First-principles data

1. wurtzite GaN (P63mc), interstitial O, charge -1, spin 1/2, about Cs symmetry, nucleus: Ga with 1 O at 1.80 Å and 3 N at 1.93 to 1.94 Å, 3.13 Å from the atom with the most spin: r²SCAN on HSE06 geometries (remark: this charge is never the stable one) ⁶⁹Ga quadrupole coupling constant 38.1 MHz, Voronoi spin population of the atom -0.004 electrons